{"formula": "m-ZrO2", "case": "complex of zirconium-site magnesium and zirconium-site silicon (MgZr–SiZr), charge -1, spin 1/2, about C1 symmetry, nucleus: Zr with 7 O at 2.09 to 2.19 Å, 2.09 Å from the atom with the most spin", "xc": "PBEsol on HSE06 geometries", "remark": "this charge is never the stable one", "quadrupolar coupling constant of ⁹¹Zr [MHz]": -31.7, "N↑ − N↓ in the atom's Voronoi cell [electrons]": -0.018}
{"formula": "ordered Hf0.5Zr0.5O2", "sg": "No. 7", "case": "complex of oxygen-site nitrogen and hafnium-site tungsten (NO–WHf), polar orthorhombic phase, Hf and Zr in alternate (001) planes, charge -1, spin 1, on the O site with 2 Hf and 2 Zr at a mean 2.19 Å, about C1 symmetry, nucleus: Zr with 6 O at 2.07 to 2.27 Å and 1 N at 2.09 Å, 3.4 Å from the atom with the most spin", "xc": "HSE06 hybrid DFT", "remark": "not checked against measurements", "quadrupolar coupling constant of ⁹¹Zr [MHz]": 29.1, "electric field gradient asymmetry parameter": 0.50}